[HSE06 on r²SCAN geometries] amorphous InGaZnO4 of low density (5.24 g/cm³), O atom (bonded to 3 In and 1 Zn; 3.41 Å from the defect) at an O vacancy (charge 0; the missing O was bonded to 1 In, 1 Ga and 1 Zn; nearest metals Ga at 1.4 Å, Zn at 1.8 Å, In at 2.2 Å, Zn at 3.0 Å and In at 3.5 Å) (remark: such values missed their lab check; a learned potential made the glass): quadrupole coupling C_Q of ¹⁷O = 3.74 MHz